First-principles data

We ran the Bethe-Salpeter equation (on r2SCAN's bands) on ordered Ba0.75Sr0.25TiO3 (space group I4mm, No. 107) and found that its BSE binding energy of the lowest singlet exciton is 0.478 eV and its exciton singlet–triplet splitting is 16.4 meV.

We ran the Bethe-Salpeter equation (on r2SCAN's bands) on Pb3(BO3)2 (space group C2/m, No. 12) and found that its BSE binding energy of the lowest singlet exciton is 0.386 eV, its energy separation from S1 to the first bright excitonic state is 0.000 meV, its splitting between the lowest singlet and the first non-dark singlet is 0.000 meV, its total oscillator strength of the lowest bright exciton is 1.00 per nm³ and its oscillator strength f of the lowest-energy bright exciton, maximized over light polarization is 3.0 per nm³.

When weberite-type Ag2MgGaF7 (gap: HSE06) is calculated with the Bethe-Salpeter equation (on r2SCAN's bands), the BSE binding energy of the lowest singlet exciton is 1.734 eV, the splitting between the lowest singlet and the first non-dark singlet is 1247 meV and the exciton singlet–triplet splitting is 385.6 meV.

When Sc15In32SbO72 (space group P3) (gap: HSE06) is calculated with the Bethe-Salpeter equation (on r2SCAN's bands), the BSE binding energy of the lowest singlet exciton is 0.303 eV.